[DFT-PBEsol] InGa3Al2N6 (space group Pmm2), C_N center (site 2 of 4), 1-in-12 replacement: substitution energy = 3.84 eV
[r2SCAN-L] Cu12InGaSn2 (space group P-6m2) (remark: doubtful: it includes the strain energy of another functional's geometry): energy of mixing from Cu6InSn and Cu6GaSn in the P-6m2 structure = 3.253 meV/atom
[PET-OMAD-S (machine-learned potential)] infinite-layer SrCuO2 (space group P4/mmm): volume = 12.9 Å³/atom
[optB86b-vdW] Mn2PtCu (space group F222) (remark: not the ground state): density of states within about 0.4 eV of the Fermi level = 0.752 states/eV per atom, spin polarisation near the Fermi level = -23.58 %, largest spin moment on one atom = 3.587 μB
[MACE-MPA-0 (machine-learned potential)] cubic zirconium mononitride, Pd_Zr center, 1-in-16 replacement: substitution energy = 4.52 eV
[DFT-HSE06] Mn3Fe4 (space group C2/m), (110) surface, 3.8 Å film: net magnetic moment = 3.37 μB/atom
[OFR2] Ba2YZrO6 (space group C2/m): density of states within about 0.4 eV of the Fermi level = 0.929 states/eV per atom
[DFT-r2SCAN] Cu4Ni2SiGeO10 (space group Cm): density = 5.092 g/cm³, mean distance to the nearest neighbour = 1.795 Å, lattice constant a = 9.435 Å, lattice constant b = 6.255 Å, lattice constant c = 7.961 Å, β of the conventional cell = 118.6 °
[DFT-HSE06] Sc2GeTe (11-20) (space group R3m), slab thickness = 5.9 Å (remark: doubtful): calculated band gap = 0.30 eV
[r2SCAN+D3(BJ)] SnWMoS6 (space group Cm), sheet, 1 ML: ionization energy = 6.02 eV
[DFT-HSE06] RhPt3Pd3 (space group R-3): calculated band gap = 0.00 eV
[DFT-r2SCAN] Sc3CoCu2 (space group Cmmm) (remark: doubtful: it includes the strain energy of another functional's geometry): formation energy = -0.28 eV/atom
[HSEsol] MgHg3Te4 (space group R3m), (11-20) surface, 4.6 Å film: ionization energy = 5.70 eV
[DFT (LDA)] La3Co2Ni4 (space group C2/m), Y_La center (site 2 of 2), 1-in-9 replacement (remark: doubtful: it includes the strain energy of another functional's geometry): substitution energy = -0.41 eV
[DFT-r2SCAN] rhombohedral LaNiO3: spin polarisation near the Fermi level = 90.90 %
[DFT-r2SCAN] TaNbMoAl9 (space group Cm), Nb_Al× center (next to 8 Al, 2 Mo and 2 Ta), 36-atom host supercell: mean outward shift of the defect site's first shell of neighbours = 0.026 Å, largest shift of a host atom = 0.153 Å